{"compound": "Ag2Co3Rh", "space_group": "Amm2", "method": "hybrid DFT (HSE06)", "density of states within about 0.2 eV of the Fermi level [states/eV per atom]": 0.311, "spin polarisation near the Fermi level [%]": -4.56, "largest spin moment on one atom [μB]": 2.399}
{"compound": "MgCePd2P2", "space_group": "P-3m1", "method": "DFT (PBEsol)", "formation energy [eV/atom]": -1.00}
{"compound": "PbMgKCs", "space_group": "P21/m", "method": "DFT (r2SCAN)", "shortest distance from Pb to another atom [Å]": 2.826}
{"compound": "Ca2La2Pd2CuAg", "space_group": "Cm", "system": "at 1.5 GPa", "method": "DFT (r2SCAN)", "lattice constant a [Å]": 7.993, "lattice constant b [Å]": 8.863, "lattice constant c [Å]": 5.913, "density [g/cm³]": 6.253, "mean distance to the nearest neighbour [Å]": 2.893, "shortest distance from Ca to its first shell of neighbours [Å]": 3.036}
{"compound": "LiNiI4", "space_group": "P2/m", "method": "rev-vdW-DF2", "volume [Å³/atom]": 29.2}
{"compound": "Zn2NiMn", "space_group": "I4/mmm", "system": "at 3 GPa", "method": "DFT (PBEsol)", "density of states within about 0.2 eV of the Fermi level [states/eV per atom]": 0.414, "mean Fermi velocity [10⁵ m/s]": 4.586, "spin polarisation near the Fermi level [%]": -36.17, "shear modulus (Hill average) [GPa]": 62.81, "Young's modulus (Hill average) [GPa]": 166.6, "elastic constant C11 [GPa]": 250.7}
{"compound": "GaCuP2Se6", "space_group": "P-31c", "method": "GW (G₀W₀@HSE06)", "theoretical band gap [eV]": 1.34}
{"compound": "Al3NiPt2", "space_group": "P-4m2", "method": "hybrid DFT (HSE06)", "density of states within about 0.2 eV of the Fermi level [states/eV per atom]": 0.347}
{"compound": "PtNiNb6", "space_group": "Pm-3", "method": "DFT (PBEsol)", "remark": "without LO-TO splitting", "highest zone-center phonon [cm-1]": 270}
{"compound": "Cd5HgS5Te", "space_group": "P3m1", "method": "DFT (r2SCAN)", "remark": "without LO-TO splitting", "highest zone-center phonon [cm-1]": 292}
{"compound": "Y3Ge7", "space_group": "Cmmm", "system": "+2.4% biaxial strain in the (001) plane", "method": "DFT (r2SCAN)", "lattice constant a [Å]": 4.101, "lattice constant b [Å]": 25.61, "lattice constant c [Å]": 4.038, "density [g/cm³]": 6.071, "mean distance to the nearest neighbour [Å]": 2.851, "shortest distance from Ge to its first shell of neighbours [Å]": 2.586}
{"compound": "MnCoC2", "space_group": "Amm2", "system": "at 6 GPa", "method": "hybrid DFT (HSE06)", "density of states within about 0.4 eV of the Fermi level [states/eV per atom]": 0.114, "shear modulus (Hill average) [GPa]": 117.8, "Young's modulus (Hill average) [GPa]": 312.1, "Poisson's ratio (Hill average)": 0.324, "longitudinal speed of sound in a polycrystal [km/s]": 8.171, "transverse speed of sound in a polycrystal [km/s]": 4.168}